Crystal & Case & Functional & Remark & +2/0 transition energy with respect to the valence-band top of monoclinic HfO$_{2}$ [eV] & Depth of the (+2/0) transition level below the m-HfO$_{2}$ conduction-band edge [eV] & +2/0 trap level above the valence band edge of amorphous SiO$_{2}$ [eV] & Trap level (+2/0) below E$_{C}$ of a-SiO$_{2}$ [eV] \\
\hline
Ge on Hf's site near the interface of monoclinic HfO2(001) on amorphous SiO2 & 0.5 Å into the monoclinic HfO2 from interface 2, at a site bonded to 7 O & DFT-HSE06 & one site in one model; involves a charge at which the stack's own anions bond to each other; this method missed its lab check & 1.21 & 4.47 & 1.82 & 5.65 \\